r²SCAN+rVV10 predicts that the reaction O-GeCl3* + H2O → O-GeCl2(OH)* + HCl (co-reactant's ligand exchange; following O-H* + GeCl4 → O-GeCl3* + HCl; the grafted Ge is bonded to one O of the surface) on α-cristobalite SiO2(101) with 4.9 single silanols per nm² (1.63 nm² cell) has an E_HOMO (slab, vs. vacuum, before reaction) of -8.19 eV, a vacuum-referenced LUMO level of the slab prior to the reaction of -3.06 eV and a Δμ⊥ per cell (TS minus unreacted surface, positive toward vacuum) of -0.38 e Å.